DFT results

A C atom (in C2F3O2; bonded to 3 F and C) of the adsorbed product of the step OH* + CF3COOH → O2CCF3* + H2O on amorphous SiO2 with 4.1 OH groups/nm² (adsorption density 0.69 nm⁻²) was studied in r²SCAN ΔSCF on r²SCAN+rVV10 geometries (remark: its lab check passed, but had no case like this; one small patch, and a learned potential made the glass; the surface is metastable, as it has a lower form; the product may have lower forms), where its core-level C 1s binding energy (from the vacuum level of the adsorbate-free surface, calibrated to one measured line) equals 298.49 eV. A C atom (in C10H9Ru; bonded to 2 C and Ru, and to Ru of the surface) of reacted RuCp2 (split into C10H9Ru (on Ru) and H (on Ru)) on clean Ru(0001) (adsorption density 0.99 nm⁻²) was studied in RPBE ΔSCF on r²SCAN+rVV10 geometries (remark: its lab check passed, but had no case like this; other products may be lower), where its core-level C 1s binding energy (from the Fermi level, calibrated to one measured line) equals 284.25 eV. A C atom (in C9H17HfN2O3; bonded to H, O and 2 C; one of 2 alike) of the adsorbed product of the step O-Hf(C5H5)(NMe2)2* + O3 → O-Hf(NMe2)2(C5H5O3)* (earlier: HfCp(NMe2)3 binds at O-H and loses NMe2 as HNMe2) on hydroxylated monoclinic HfO2 (-111) facet with 2.3 terminal OH and 2.3 μ-OH groups per nm² (adsorption density 0.76 nm⁻²) was studied in PBEsol ΔSCF on r²SCAN+rVV10 geometries (remark: its lab check passed, but had no case like this; the product may have lower forms), where its core-level C 1s binding energy (from the vacuum level of the adsorbate-free surface, calibrated to one measured line) equals 291.43 eV.